Calculated properties

1. Ba4C4BrCl (space group C2): DFT-LDA (remark: doubtful: it includes the strain energy of another functional's geometry) heat of formation -0.77 eV/atom
2. NiCo$_2$TiSi$_2$ (space group P2$_1$/m, no. 11), (010) slab, 7.3 Å thin film: r²SCAN work function φ 4.60 eV
3. BiY$_3$Te$_2$ (space group C2/m, no. 12), (010) slab, 13.0 Å thin film: GGA-PBEsol work function φ 3.08 eV
4. O3-CoNaO$_2$, (11-20) slab, 7.2 Å thin film: PET-OMat-S+D3(BJ) (machine-learned potential) surface energy γ 1.56 J/m^2
5. AgCu9 (space group C2/m): r2SCAN+D4 mean density of states in a window of roughly ±0.2 eV centred on E$_F$ 0.287 states/eV per atom
6. AlCo$_2$Ta$_2$ (space group P4/mbm, no. 127): GGA-PBEsol mean density of states in a window of roughly ±0.2 eV centred on E$_F$ 0.609 states/eV per atom
7. GaReSi (space group P4/nmm, no. 129): r²SCAN calculated widest band gap in the vicinity of the Fermi level 0.328 eV, calculated HOMO-LUMO gap 0.328 eV
8. RbCuCl3 (space group I4/mmm), neutral O interstitial, 30-atom cell: r2SCAN+D3(BJ)-ATM net spin magnetic moment per cell 0.057 μB, maximum site-projected spin moment 0.454 μB
9. Sn$_2$RbCsO$_3$ (space group R-3m, no. 166): HSE calculated widest band gap in the vicinity of the Fermi level 1.801 eV, calculated HOMO-LUMO gap 1.801 eV
10. Pt$_6$Rh$_2$Ru (space group C2/m, no. 12), (100) slab, 8.2 Å thin film: GGA-PBEsol surface energy γ 2.48 J/m^2
11. Mg2SSe (space group Pmmn): HSE calculated lowest direct bandgap 2.928 eV
12. ScY$_3$Ca$_4$Te$_8$ (space group R-3m, no. 166), tantalum-for-yttrium substitution, 1 in every 6 substituted: r²SCAN mean density of states in a window of roughly ±0.4 eV centred on E$_F$ 0.375 states/eV per atom